With r2SCAN+rVV10, we obtain for Al,Sc-codoped m-Hf<sub>0.5</sub>Zr<sub>0.5</sub>O<sub>2</sub> (P21/c), 6.25% Al and 6.25% Sc per cation site, compensating V_O on 3.12% of O sites (stress-free, one quasi-random Hf14Zr14Al2Sc2O62 cell) an effective coordination number (ECN) of Sc of 5.7, an average length of bonds to Sc of 2.099 angstrom, an effective coordination number (ECN) of O of 3.3 and an average length of bonds to O of 2.108 angstrom.